Compound  Space group  System  Method  Remark  Result
tetragonal Na2SrBiF  P4/mmm  -  MS2  -  volume 24.2 Å³/atom
tetragonal ScSi2TaO8  I-4  -  r2SCAN+rVV10  -  energy of formation -3.23 eV/atom
SrScAu2Ga2  P-3m1  on the lattice of SrYAu2Ga2  hybrid DFT (HSE06)  -  calculated band gap 0.00 eV
monoclinic TaNbO2Br4I2  Cm  +1.6% uniaxial strain along [001], other dimensions held  r2SCAN+D3(BJ)  without LO-TO splitting  top optical phonon 412 cm-1
Ag8In3Sn  Imm2  -  DFT (r2SCAN)  -  density of states within about 0.4 eV of the Fermi level 0.265 states/eV per atom; highest zone-centre vibration of the computed cell 152.9 cm⁻¹; energy of mixing from Ag2In and Ag2Sn in the Cmcm structure -3.275 meV/atom
tetragonal Sr2Se3  I4_1md  at 3 GPa  hybrid DFT (HSE06)  -  lowest optical phonon at the zone centre (negative if imaginary) 25.19 cm⁻¹
orthorhombic BaAgZn2Ga  Imm2  -  DFT (r2SCAN)  -  volume 22.6 Å³/atom
Sr2SnO4  Cmce  -3% biaxial strain in the (100) plane  MACE-MPA-0+D3(BJ) (machine-learned potential)  without LO-TO splitting  top optical phonon 768 cm-1
ZrSnS3Se  P3m1  -  hybrid DFT (HSE06)  -  calculated smallest direct gap 1.944 eV
ilmenite-type MgSnO3  -  -  DFT (PBEsol)  -  volume 11.3 Å³/atom
Ti3Mo2Al  P4/mmm  -  DFT (r2SCAN)  -  lattice constant a 3.233 Å; lattice constant c 9.190 Å; density 6.268 g/cm³; mean distance to the nearest neighbour 2.706 Å; mean distance from Mo to its 14 nearest neighbours 2.920 Å
tetragonal Ni2B  I4/mcm  +1% biaxial strain in the (001) plane  DFT (PBEsol)  -  density of states within about 0.2 eV of the Fermi level 0.637 states/eV per atom; energy relative to the unstrained cell 2.659 meV/atom; mean in-plane stress, positive in tension 4.810 GPa
tetragonal RbBaAgVSe4  I-4  -  DFT (PBEsol)  -  density of states within about 0.2 eV of the Fermi level 0.440 states/eV per atom; spin polarisation near the Fermi level 99.91 %; elastic constant C11 52.46 GPa; elastic constant C12 26.52 GPa; elastic constant C13 15.61 GPa; elastic constant C33 45.76 GPa
cubic ZrAgZn2  F-43m  -  DFT (PBEsol)  -  volume 16.5 Å³/atom
hexagonal KNbTe2  P-6m2  -  DFT (r2SCAN)  -  energy of formation -0.77 eV/atom
tetragonal Mg4RhNi  I422  -  DFT (PBEsol)  -  volume 17.5 Å³/atom
Sc6InBi2S3  C2/m  -  DFT (r2SCAN)  -  volume 21.5 Å³/atom
cubic Ba2InTaO6  Fm-3m  -  G0W0+BSE  -  binding energy of the lowest direct exciton 0.972 eV; energy of the lowest bright exciton 5.987 eV; refractive index at 589 nm with excitons 2.140
cubic Rb2HgSe  Fm-3m  -  SevenNet-0 (machine-learned potential)  -  shear modulus (Hill average) 6.86 GPa; Young's modulus (Hill average) 18.17 GPa; elastic constant C11 23.15 GPa; elastic constant C12 14.15 GPa; elastic constant C44 9.10 GPa; Poisson's ratio (Hill average) 0.323
tetragonal BeZnTe2  P-4m2  +1.5% uniaxial strain along [001]  PET-OMAD-S (machine-learned potential)  -  energy relative to the unstrained cell 1.000 meV/atom; uniaxial stress, positive in tension 0.856 GPa
cubic MgScAu2  Fm-3m  -  r2SCAN-L  -  energy of formation -0.70 eV/atom
CaCdHf2O6  Imm2  -  evGW0@r2SCAN  -  calculated band gap 4.54 eV
trigonal Sr3Ag2Mg2P4  P-3m1  +2% biaxial strain in the (10-10) plane  DFT (r2SCAN)  -  lattice constant c 15.88 Å; density 4.088 g/cm³; mean distance to the nearest neighbour 2.743 Å; shortest distance from Sr to its first shell of neighbours 3.169 Å; longest distance from Sr to its first shell of neighbours 3.739 Å; strain normal to the (10-10) plane -1.038 %
Ni5SiAs  P4/mmm  +0.5% uniaxial strain along [001]  PBEsol+DMFT  -  largest lasting moment of a d shell in the paramagnet 0.059 μB; largest instantaneous moment of a d shell 0.997 μB; mass enhancement of the quasiparticles 1.329